DFT results

When Y2SiS [I41/amd] is calculated with vdW-DF, the average DOS within approximately ±0.4 eV of the Fermi level is 0.255 states/eV per atom.

When HfTi2TaN4 [P3m1, No. 156] is calculated with r²SCAN, the unit-cell parameter a is 2.995 Å and the cell length c is 21.24 Å.

When Hf substituting for Sn (Hf_Sn) in kesterite AgCuZnSnSe4 (substitution level 1/4) is calculated with HSE06, the energy of substitution is -2.27 eV.

When the (11-20) surface of IrCo3 [P-6m2, No. 187] (t_film = 6.4 Å) is calculated with r²SCAN, the average DOS within approximately ±0.2 eV of the Fermi level is 0.864 states/eV per atom, the spin polarisation of the electronic states near the Fermi level is -36.84 % and the maximum local spin moment is 2.187 μB.

When Ta substituting for Mo (Ta_Mo) in Ti3MoSi4 [Pmmm, No. 47] (substitution level 1/4) is calculated with PBEsol, the average DOS within approximately ±0.4 eV of the Fermi level is 0.618 states/eV per atom.

When Al substituting for Ge in LaPtGeSi [P21/m] (1 in 8) is calculated with HISS, the average DOS within approximately ±0.4 eV of the Fermi level is 0.287 states/eV per atom.

When the (100) surface of RhNiP [P4/nmm] (6.9 Å film) is calculated with HISS, the calculated energy band gap is 0.00 eV.

When the (10-10) surface of Sr2Ag6In [P-3m1, No. 164] (t_film = 15.9 Å) is calculated with r²SCAN, the calculated energy band gap is 0.00 eV.